DFT results

Calculations on GaNi2S3 (010) (Cc) (10.8 Å film) with r²SCAN yield a surface energy σ of 0.64 J m-2.
With HSE06, we obtain for CuPd8 (110) (I4/mmm) (11.5 Å film) (remark: doubtful: it includes the strain energy of another functional's geometry) a surface energy σ of 1.46 J m-2.
Calculations on the (10-10) surface of Pd6SnSb2 (P-62m) (19.3 Å film) with MS-PBEl (remark: doubtful: it includes the strain energy of another functional's geometry) yield a surface energy σ of 1.03 J m-2.
Calculations on Co7Ti2 (001) (Fmmm) (17.4 Å film) with EAM (force field) yield a surface energy σ of 1.67 J m-2.
Calculations on AlPdCaSi2 (100) (I-4m2) (6.1 Å film) with MACE-MPA-0 (machine-learned potential) yield a surface energy σ of 1.07 J m-2.
With PET-OMat-S (machine-learned potential), we obtain for Al5Mn (10-10) (P6322) (8.2 Å film) a surface energy σ of 1.40 J m-2.
With GGA-PBEsol, we obtain for ZnPt2RhSc4 (10-10) (R-3m) (6.6 Å film) a surface energy σ of 1.62 J m-2.
Calculations on Fe2LuSi2 (100) (I4/mmm) (7.7 Å film) with GGA-PBEsol yield a surface energy σ of 2.58 J m-2.
With GGA-PBEsol, we obtain for PtSrBaGe (11-20) (R3m) (6.6 Å film) a surface energy σ of 0.66 J m-2.
With HSEsol+SOC, we obtain for Bi2HgSn2 (100) (P4/mbm) (12.9 Å film) (remark: doubtful: it includes the strain energy of another functional's geometry) a surface energy σ of 0.35 J m-2.
Calculations on Pd2Sc3 (101) (P4/mmm) (12.8 Å film) with HSE06 (remark: doubtful: it includes the strain energy of another functional's geometry) yield a surface energy σ of 1.47 J m-2.
With r²SCAN, we obtain for CuTeSe (001) (P213) (9.4 Å film) a surface energy σ of 0.17 J m-2.
Calculations on the (100) surface of WPt4Cu3 (I4/mmm) (3.9 Å film) with EAM (force field) yield a surface energy σ of 2.43 J m-2.
Calculations on AuTa8 (110) (I4/mmm) (20.4 Å film) with HSE06 (remark: doubtful: it includes the strain energy of another functional's geometry) yield a surface energy σ of 3.12 J m-2.
With r²SCAN+D3(BJ), we obtain for the (001) surface of LaZrCu (Cmcm) (9.9 Å film) a surface energy σ of 1.45 J m-2.
With r²SCAN+SOC, we obtain for IrTi (010) (Cmcm) (12.2 Å film) (remark: doubtful: it includes the strain energy of another functional's geometry) a surface energy σ of 2.54 J m-2.
Calculations on the (101) surface of BaSr2Fe2O6 (I4/mmm) (7.6 Å film) with GGA-PBEsol (remark: not the ground state) yield a surface energy σ of 0.72 J m-2.
With vdW-DF3-opt2, we obtain for WTiN2 (11-20) (P3m1) (7.6 Å film) (remark: doubtful: it includes the strain energy of another functional's geometry) a surface energy σ of 1.50 J m-2.
With r²SCAN+SOC, we obtain for PdMoTiZr (110) (F-43m) (6.8 Å film) (remark: doubtful: it includes the strain energy of another functional's geometry) a surface energy σ of 2.17 J m-2.
Calculations on Fr2Se (110) (Fm-3m) (14.9 Å film) with PET-MAD-S 1.6 (machine-learned potential) yield a surface energy σ of 0.14 J m-2.
Calculations on anticotunnite Mg2Si (010) (6.3 Å film) with vdW-DF2 (remark: doubtful: it includes the strain energy of another functional's geometry) yield a surface energy σ of 0.74 J m-2.
With r²SCAN, we obtain for InBi2O4F (010) (C2/m) (8.5 Å film) a surface energy σ of 0.98 J m-2.
With HISS, we obtain for InKS (001) (Cmcm) (15.0 Å film) (remark: doubtful: it includes the strain energy of another functional's geometry) a surface energy σ of 0.20 J m-2.
With GGA-PBEsol, we obtain for the (11-20) surface of AlGeO3 (P-31m) (7.3 Å film) a surface energy σ of 1.47 J m-2.
With SevenNet-0 (machine-learned potential), we obtain for Y5LaAs6 (010) (C2/m) (12.3 Å film) a surface energy σ of 1.24 J m-2.
With HSE06, we obtain for Ag3AsS4 (100) (I-42m) (8.4 Å film) a surface energy σ of 0.30 J m-2.
Calculations on Y2MgTe4 (001) (C2/m) (13.1 Å film) with BEEF-vdW (remark: doubtful: it includes the strain energy of another functional's geometry) yield a surface energy σ of 0.99 J m-2.
With r²SCAN+SOC, we obtain for InPt3 (100) (I4/mmm) (8.1 Å film) a surface energy σ of 1.60 J m-2.
With r²SCAN, we obtain for the (110) surface of TaNO (I41md) (9.7 Å film) a surface energy σ of 1.91 J m-2.
Calculations on Mg2CaAsSb (11-20) (P3m1) (13.5 Å film) with CHGNet 0.3.0 (machine-learned potential) yield a surface energy σ of 0.35 J m-2.
With PET-MAD-S 1.6 (machine-learned potential), we obtain for the (110) surface of ThSb (Pm-3m) (10.8 Å film) a surface energy σ of 0.75 J m-2.
Calculations on the (010) surface of Li3TaO4 (C2/m) (6.1 Å film) with HISS+SOC (remark: doubtful: it includes the strain energy of another functional's geometry) yield a surface energy σ of 1.26 J m-2.